Calculated properties

* an O vacancy with added N near the interface of Al2O3 on GaN(0001), 0.8 Å into the amorphous Al2O3 from interface 1, the Ga face, (0001), of GaN against Al2O3: r2SCAN (remark: one site in one model; shallow levels aren't counted) thermodynamically stable charge state for EF at the GaN valence band maximum 1 e, charge state with the lowest formation energy for EF at the CBM of GaN -1 e
* gaseous GeO2, name: germanium dioxide: binary-encounter-Bethe (BEB) theory on G0W0 levels//ωB97X-D3(BJ) (remark: this method missed its lab check) peak electron-impact TICS 6.12 Å²
* YAG (Al5Y3O12), Co-on-Y substitution: HSE06 (remark: this method missed its lab check) minimum stable charge state -2 e
* interstitial H near the interface of amorphous La2O3 on amorphous SiO2, 1.8 Å into the amorphous La2O3 from interface 2, bonded to 1 O at charge +1, bonded to 3 La at charge -1: HISS (remark: one site in one model; includes a wider rearrangement of the stack; the H stays a proton, with its electrons on the stack's own atoms; not converged with the cell's size; the same calculation in HSE06 missed its lab check) effective correlation energy U for defect charge q = 0 -2.25 eV
* single-silanol-terminated (101) surface of α-cristobalite SiO2 with a hydroxyl density of 4.9 nm⁻², etch step (*CH2)SiF(CH3)2 + HF(g) + NH3(g) → *CH3 + NH3(g) + SiF2(CH3)2(g) (HF breaking the last Si-C back bond, with NH3 as the proton's relay), computational cell spanning 1.63 nm² in the surface plane: HSE06-D3(BJ)//r²SCAN+rVV10 with a CCSD(T) cluster correction (remark: not checked against measurements) ΣE(isolated products) − ΣE(isolated reactants) -1.10 eV, adsorbed product complex energy with respect to the isolated reactants -2.18 eV, total desorption energy of the two gaseous products 1.08 eV
* cubic diamond (C), pair made of a substitutional S impurity and a C interstitial, in the q = +2 charge state: r2SCAN (remark: such values missed their lab check; one k-point can split like atoms by about 0.3 eV) initial-state C 1s core-level shift ΔEB with respect to the perfect crystal for the atom at 2.6 Å from the defect centre 1.53 eV, initial-state ΔEB(C 1s), defective minus perfect crystal, for a single atom 2.9 Å from the defect centre (lower signed value of 2 site types there) 1.45 eV, C 1s BE shift vs. defect-free bulk in the initial-state approximation (single atom 2.9 Å from the defect centre, higher-valued of 2 environments at this distance) 1.88 eV, initial-state C 1s core-level shift ΔEB with respect to the perfect crystal for the atom at 3.1 Å from the defect centre 1.81 eV
* wet-etch step in which H3PO4 in water breaks the Sn-O bond of the SnO2 cluster model Sn(OH)3-OSn(OH)3, no further explicit waters, etchant at 1 mol/L, an alternative to the lowest path found, a path on which the metal first binds the new group: ωB97M-V/C-PCM//B3LYP-D4 (remark: this method missed its lab check; the metal has fewer neighbors than in many solids, so may react far more easily than its film; the metal may hold too few waters; ωB97M-V's barriers on metals are below measured ones; forms with a further bridge, which can be much lower, were left out) free energy of activation ΔG_act (25 °C, max. rise from reactants or any prior minimum) 67.3 kJ/mol
* monoclinic ZrO2 [P21/c], N interstitial, spin state with total moment 1 μB for defect charge 0 and 0 μB for defect charge -1, metastable form of the defect at charge 0: DD-r²SCAN (remark: one charge is never the lowest (negative U); such barriers missed their lab check, and real ones can be far lower) ΔEb for electron capture, q = 0 (classical, from potential energy curves along the configuration coordinate) 0.54 eV, non-radiative electron-capture barrier by Marcus theory, starting from charge state 0 0.38 eV
* wurtzite AlN [P63mc], pair made of a Zr-on-Al substitution and a H interstitial, charge -1, spin 1/2, about Cs symmetry, nucleus: Al with 4 N at 1.83 to 1.91 Å, 5.31 Å from the atom with the most spin: r²SCAN on HSE06 geometries (remark: the isotropic part lacks core polarization) isotropic hyperfine parameter a for ²⁷Al 22.7 MHz, ²⁷Al anisotropic hyperfine constant b (A∥ = a + 2b) 1.02 MHz
* zinc-blende SiC, Mo-on-Si substitution, charge q = 0, 2S = 2: HSE06 (partly with r²SCAN force constants) + T-matrix (remark: not checked against measurements; leaves out scattering by the defect's spin or reorientation; from a small supercell, whose images affect the defect strongly) lowest resonance frequency in phonon scattering from the phase shifts, including broad resonances 4.4 THz
* Si(111), with one OH on each top Si atom, band of the rock of CH3 bonded to Si (mixed with the antisymmetric Si-C stretch of CH3 bonded to Si; the 2nd highest in wavenumber of 3 such; 2 modes per cell) at the reacting site after the step O-H* + SiMe3(NMe2) → O-SiMe3* + HNMe2, 1.2 nm² cell: r²SCAN+rVV10 (remark: an idealized termination; the product may have lower forms) min. harmonic freq. in the band 749 cm^-1, harmonic wavenumber of the highest mode in the band 769 cm^-1
* the gas-phase ion-pair formation e⁻ + TeMe(NEt2) → Te(NEt2)⁺ + CH3⁻ + e⁻: PBE0-D3(BJ)//ωB97X-D3(BJ) (remark: not checked against measurements; a ground state's spin is unsure) thermochemical onset at 0 K 9.35 eV
* NbSi2 [P6222], Ca diffusing by the vacancy mechanism, replacing silicon, with a silicon-site vacancy as its partner: optB86b-vdW on r²SCAN geometries (remark: not checked against measurements) Eb(solute–vacancy), with Eb > 0 for attraction 1.34 eV
* hydroxylated m-HfO2(-111) surface with 2.3 nm⁻² terminal OH, 2.3 nm⁻² bridging OH and 2.3 nm⁻² H2O, reaction O-H* + Hf(NEtMe)4 → O-Hf(NEtMe)3* + HNEtMe (first ligand exchange), calculated in a cell of 1.31 square nanometers: r²SCAN+rVV10 saddle-point distance R(H···N) of the bond formed in the reaction 1.43 Å, saddle-point distance R(Hf···O) of the bond formed in the reaction 2.22 Å, saddle-point distance R(O···H) of the bond broken in the reaction 1.11 Å, saddle-point distance R(Hf···N) of the bond broken in the reaction 2.15 Å
* substitutional N on an O site with added H near the amorphous Al2O3/amorphous InGaZnO4 interface, depth in a-Al2O3 = 2.7 Å, relative to interface 1: r2SCAN (remark: one site in one model; includes a wider rearrangement of the stack; not checked against measurements) energy to release H to an interstitial site 5.2 Å into amorphous Al2O3, Fermi level at the CBM of amorphous InGaZnO4 0.53 eV
* CH3 adsorbed on Al-terminated Al3Ti(110) precovered with 12.1 C per nm², 1.4 nm² cell: rev-vdW-DF2 (remark: the surface itself rearranges; the layer rearranges into a lower form than its reference; the search may have missed a lower arrangement of the layer; may include a further rebuilding of the surface) change in work function due to adsorption -0.29 eV, top harmonic vibrational frequency of the adsorbed species 3009 cm^-1
* a shorted capacitor of wurtzite Ga0.67Sc0.33N (0001) between Ta-ended TaC(111) electrodes, 8 cation planes thick, ordered alloy with zigzag chains of the rarer cation, rock-salt TaC strained to fit the film, abrupt single-domain model: r²SCAN+rVV10 (remark: not checked against measurements) out-of-plane polarization at the film center normalized to the bulk value 98 %
* MoI4 adsorbed on Si-terminated Mo3Si(110) precovered with 7.4 CH3 per nm², 1.35 nm² cell: rev-vdW-DF2 (remark: the layer has a lower arrangement that the search missed) sum of net atomic Bader charges over the adsorbate -0.09 e, change in work function due to adsorption 0.38 eV, top harmonic vibrational frequency of the adsorbed species 255 cm^-1
* reactant complex of the gas-phase oxidative addition Rh(C2H4)(acac) + HF → RhH(C2H4)(acac)F, singlet; acac: acetylacetonate: PW6B95-D3(BJ)//ωB97X-D3(BJ) (remark: not checked against measurements) ΔH_298 with respect to the isolated reactants -54.0 kJ/mol
* Nb [Im-3m], H-O pair (interstitial H and interstitial O), 108-site supercell, 3.74 Å apart, sharing 1 host neighbour, H beside 4 Nb, O beside 6 Nb: RPBE on rescaled r²SCAN geometries (remark: not checked against measurements) E_bind (> 0 attractive, < 0 repulsive) 0.006 eV
* amorphous InGaZnO4 quenched at 3 K/ps, Ga atom (with a share of the trapped electrons; neighbours O at 1.87, 1.90 and 1.91 Å; nearest metal Ga at 2.54 Å; 1.59 Å from the defect) at an O vacancy with one H 2.2 Å away (charge -1; as H on metal; the missing O was bonded to 2 Ga and 1 Zn; the metals nearest to the vacant site are Ga at 1.6 Å, Ga at 1.6 Å, Zn at 2.1 Å, Ga at 3.2 Å and Zn at 3.4 Å): r2SCAN (remark: a learned potential made the glass; metals trap two of the electrons, and in HSE06 such forms are almost never as stable as charge +1) s-electron gain inside the atomic sphere vs. the same atom with no defect 0.07
* the reaction HCOOH* → COOH* + H* on Mo(321) precovered with 9.0 CO per nm², 1.11 nm² cell: rev-vdW-DF2 (remark: this method missed its lab check on clean surfaces' barriers; the surface itself rearranges; the layer has a lower arrangement that the search missed; the layer rearranges into a higher form than its reference, and a lower one may exist; the search may have missed a lower arrangement of the layer) forward activation barrier from the adsorbed reactant 0.59 eV
* amorphous In-Ga-Zn oxide (In:Ga:Zn = 5:1:3), O atom (bonded to 2 In, 1 Ga and 1 Zn; 2.47 Å from the defect) at an O vacancy with one H 3.0 Å away (charge -1; as H on metal; the missing O was bonded to 1 Ga and 2 Zn; the metals nearest to the vacant site are Ga at 1.6 Å, Zn at 1.7 Å, Zn at 2.0 Å, Zn at 3.0 Å and Zn at 3.2 Å): HSE06 on r²SCAN geometries (remark: such values missed their lab check; a learned potential made the glass; it may ionize in a larger cell; metals trap two of the electrons, and in HSE06 such forms are almost never as stable as charge +1) ¹⁷O NMR quadrupolar coupling parameter C_Q -3.01 MHz
* ZrSi2 [Cmcm], interstitial Nb: r2SCAN (remark: not checked against measurements) Nb defect formation energy (reference: elemental bulk Nb) 2.44 eV
* non-crystalline Ga2O3, O atom (bonded to 3 Ga; 3.48 Å from the defect) at interstitial H (charge -1; as a hydroxyl; nearest metals Ga at 2.5 Å, Ga at 2.5 Å, Ga at 2.8 Å, Ga at 2.9 Å and Ga at 3.1 Å): LAK on r²SCAN geometries (remark: such values missed their lab check; a learned potential made the glass; metals trap two of the electrons) ¹⁷O NMR quadrupolar coupling parameter C_Q 4.43 MHz
* non-crystalline Ga-Zn oxide of metal composition Ga:Zn = 5:1, O atom (bonded to 2 Ga and 2 Zn; to 2 Ga and 1 Zn without the defect; 2.67 Å from the defect) at interstitial H (charge -1; as a hydroxyl; nearest metals Ga at 2.3 Å, Ga at 2.6 Å, Ga at 2.7 Å, Zn at 3.0 Å and Ga at 3.2 Å): LAK on r²SCAN geometries (remark: such values missed their lab check; a learned potential made the glass; metals trap two of the electrons; includes a lasting rearrangement of the glass) ¹⁷O NMR quadrupolar coupling parameter C_Q -3.02 MHz
* HfC [Fm-3m], Si diffusing by the vacancy mechanism, replacing hafnium, with a hafnium-site vacancy as its partner: r2SCAN QB(Si, TS) from Bader charge analysis 2.80 e, local magnetic moment on Si in the transition state 0 μ_B, transition-state relaxation volume -0.4 Å3, minimum Si-C distance at the transition state 1.85 Å
* amorphous phase of In-Ga-Zn-O with 1:2:1 cation stoichiometry, Ga atom (bonded to 4 O; 3.99 Å from the defect) at an O vacancy holding one H (charge +1; as H on metal; the missing O was bonded to 1 In, 1 Ga and 1 Zn; nearest metals Zn at 2.0 Å, Ga at 2.0 Å, In at 2.9 Å, Ga at 3.1 Å and Ga at 3.2 Å): LAK on r²SCAN geometries (remark: such values missed their lab check; a learned potential made the glass) nuclear quadrupole coupling constant C_Q of ⁷¹Ga -10.8 MHz
* the aqueous cleavage of the Si-C bond of Si(OH)F2-CH3 (a cluster model of a low-k organosilicate) by HF with H3O⁺, 3 further explicit waters, etchant at 1 mol/L, its parts already together, associative path: LC-ωPBE-D3(BJ)/SMD//B3LYP-D4 (remark: this method missed its lab check) free energy of activation ΔG_act (25 °C, max. rise from reactants or any prior minimum) 153.3 kJ/mol, per-bond log10 TST rate (rate in s⁻¹) for 1 M preassociated etchant at T = 25 °C -14.1
* corundum (Al2O3), Rh-on-Al substitution, charge -2, spin 1, about C3 symmetry, nucleus: Rh with 6 O at 2.13 to 2.27 Å, part of the defect and with the most spin: PBEsol on HSE06 geometries local spin population from Voronoi analysis 1.529 electrons
* 3C-GaP, P interstitial, spin state with total moment 0 μB for defect charge +1 and 1 μB for defect charge 0, metastable form of the defect at charge +1: HSE06 (remark: other motions may carry the capture; such barriers missed their lab check, and real ones can be far lower) non-radiative electron-capture barrier by Marcus theory, starting from charge state +1 2.38 eV
* [Pt(C2H7NO)2]2+ cation in aqueous media, square planar, singlet, ligand bound by 2 alcohol OH and 2 amine N, protonated at coordinated alcohol O ×2; ligand, in any protonation state: ethanolamine: B3LYP-D4/C-PCM with no outer waters O–H distance for the bond involving the most positive hydrogen atom 0.974 Å, zero-point energy correction 542.9 kJ/mol, coordination number of Pt 4